DFT results

[rev-vdW-DF2] α-O₅V₂ (remark: has imaginary modes): highest phonon wavenumber, LO-TO splitting not included = 1050 cm^-1, zero-point energy = 0.076 eV per atom, lattice vibrational entropy at T = 298 K per mol of formula units = 133.3 J/(mol K)
[rev-vdW-DF2] Ta3B2 in P4/mbm: highest phonon wavenumber, LO-TO splitting not included = 602 cm^-1, zero-point energy = 0.058 eV per atom, lattice vibrational entropy at T = 298 K per mol of formula units = 111.0 J/(mol K)
[rev-vdW-DF2] pyrite-type NiP₂: highest phonon wavenumber, LO-TO splitting not included = 476 cm^-1, zero-point energy = 0.055 eV per atom, lattice vibrational entropy at T = 298 K per mol of formula units = 59.4 J/(mol K)
[rev-vdW-DF2] ZrBr₄ (zirconium bromide) in P2/c (remark: has imaginary modes): highest phonon wavenumber, LO-TO splitting not included = 285 cm^-1, zero-point energy = 0.022 eV per atom, lattice vibrational entropy at T = 298 K per mol of formula units = 228.2 J/(mol K)
[rev-vdW-DF2] monoclinic HfO₂ in P2₁/c: highest phonon wavenumber, LO-TO splitting not included = 794 cm^-1, zero-point energy = 0.066 eV per atom, lattice vibrational entropy at T = 298 K per mol of formula units = 58.9 J/(mol K)
[rev-vdW-DF2] D022 NbAl3 in I4/mmm: highest phonon wavenumber, LO-TO splitting not included = 387 cm^-1, zero-point energy = 0.047 eV per atom, lattice vibrational entropy at T = 298 K per mol of formula units = 91.7 J/(mol K)
[rev-vdW-DF2] Pt: highest phonon wavenumber, LO-TO splitting not included = 187 cm^-1, zero-point energy = 0.021 eV per atom, lattice vibrational entropy at T = 298 K per mol of formula units = 41.9 J/(mol K)
[rev-vdW-DF2] MnP-type NiSi: highest phonon wavenumber, LO-TO splitting not included = 397 cm^-1, zero-point energy = 0.047 eV per atom, lattice vibrational entropy at T = 298 K per mol of formula units = 47.3 J/(mol K)
[rev-vdW-DF2] MoI₄ (molybdenum iodide) in Cmc2₁ (remark: open d shells are described poorly without a U): highest phonon wavenumber, LO-TO splitting not included = 236 cm^-1, zero-point energy = 0.019 eV per atom, lattice vibrational entropy at T = 298 K per mol of formula units = 233.0 J/(mol K)
[rev-vdW-DF2] β-B₃Si: highest phonon wavenumber, LO-TO splitting not included = 1065 cm^-1, zero-point energy = 0.111 eV per atom, lattice vibrational entropy at T = 298 K per mol of formula units = 36.3 J/(mol K)
[rev-vdW-DF2] V₈O (vanadium oxide) in P4₂/mnm (remark: open d shells are described poorly without a U): highest phonon wavenumber, LO-TO splitting not included = 675 cm^-1, zero-point energy = 0.048 eV per atom, lattice vibrational entropy at T = 298 K per mol of formula units = 208.5 J/(mol K)
[rev-vdW-DF2] Ta₃B₄ (tantalum boride) in Immm: highest phonon wavenumber, LO-TO splitting not included = 756 cm^-1, zero-point energy = 0.075 eV per atom, lattice vibrational entropy at T = 298 K per mol of formula units = 122.0 J/(mol K)
[rev-vdW-DF2] C54 TiSi2 in Fddd: highest phonon wavenumber, LO-TO splitting not included = 425 cm^-1, zero-point energy = 0.050 eV per atom, lattice vibrational entropy at T = 298 K per mol of formula units = 63.9 J/(mol K)
[rev-vdW-DF2] high-temperature V3O5 in C2/c (remark: open d shells are described poorly without a U): highest phonon wavenumber, LO-TO splitting not included = 590 cm^-1, zero-point energy = 0.066 eV per atom, lattice vibrational entropy at T = 298 K per mol of formula units = 137.5 J/(mol K)
[rev-vdW-DF2] bcc Ta: highest phonon wavenumber, LO-TO splitting not included = 167 cm^-1, zero-point energy = 0.021 eV per atom, lattice vibrational entropy at T = 298 K per mol of formula units = 41.6 J/(mol K)
[rev-vdW-DF2] α-CV₂: highest phonon wavenumber, LO-TO splitting not included = 737 cm^-1, zero-point energy = 0.073 eV per atom, lattice vibrational entropy at T = 298 K per mol of formula units = 50.4 J/(mol K)